{"compound": "hexagonal Ta2C(10-13) slab", "space_group": "P63/mmc", "method": "r2SCAN", "γ_surf [J/m²]": 2.9}
{"compound": "cubic RhLi2As", "space_group": "F-43m", "method": "r²SCAN+rVV10", "ρ [g/cm3]": 6.19, "energy above the convex hull of competing phases [meV per atom]": 118, "cohesive energy (E_coh) [eV/atom]": 3.61, "density of states at the Fermi level [per eV per atom]": 0.47}